Computed values

compound  symmetry  system  method  result  observed
cubic W (tungsten)  Im-3m  (110) surface, 6.7 Å film  LDA+SOC  work function Φ 5.15 eV  work function 5.15 eV (bcc, single crystal, (110) face, contact potential difference)
Sn5Pb3S2Se2Te4  P1  -  MACE-MPA-0 (machine-learned potential)  transverse acoustic velocity v_T in polycrystalline form 1.506 km s⁻¹; Θ_D (elastic) 159.3 K  -
rhombohedral SnZnS₂  R3m  -  GLLB-SC  calculated E_gap 1.89 eV  -
orthorhombic ordered Cd₀.₈Hg₀.₂Te  Imm2  (100) surface, 4.7 Å film  DFT-PBE  average nearest-neighbor distance 2.790 Å; extent of the slab's atomic coordinates along the surface normal 2.906 Å; min. internuclear distance 2.789 Å  -
trigonal Sn₃ZrSe₈  P-3m1  nanosheet, 1 layer  r2SCAN+D3(BJ)  average nearest-neighbor distance 2.710 Å; out-of-plane distance between the outermost atoms 3.176 Å; cell parameter a 7.644 Å  -
tetragonal GaFe₂PrSb  I4mm  (100) surface, 4.1 Å film  SevenNet-l3i5 (machine-learned potential)  surface energy per unit area 0.97 J/m2  -
rhombohedral Al₂YGdO₆  R32  -  DFT-PBE  crystallographic density D_x 6.285 g/cm³; average nearest-neighbor distance 1.982 Å; cell parameter a 5.321 Å; c lattice constant 12.80 Å; mean Y–neighbor distance (3 nearest neighbors) 2.258 Å; mean Gd–neighbor distance (3 nearest neighbors) 2.290 Å  -
rhombohedral ordered Mg₀.₅Cd₀.₅S  R3m  (11-20) surface, 6.1 Å film  DFT-r2SCAN  ionisation energy 6.28 eV  -